Calculated properties

r²SCAN+U predicts that TcCoLa₂O₆ (space group #14) has an E_f of -2.75 eV atom⁻¹.